First-principles data

2H-LiNbSe2 in P63/mmc; r2SCAN+rVV10; magnetic moment: 0.00 μB/atom